DFT results

AsSe₂ (C2), interstitial hydrogen atom (Hᵢ)
functional: r2SCAN+rVV10, against HSE06's band edges
defect's donor level, below the conduction-band bottom: 0.98 eV
defect's acceptor level, above the valence-band top: 0.79 eV
defect's deepest level, from the nearer band edge: 0.79 eV
formation energy of interstitial H⁺ at the valence-band top: 0.62 eV

wurtzite MgTe (P63mc), Sb on Te's site
functional: r2SCAN, against HSE06's band edges
defect's donor level, below the conduction-band bottom: 2.67 eV
dopant acceptor level above the valence-band top: 1.16 eV
defect's deepest level, from the nearer band edge: 1.16 eV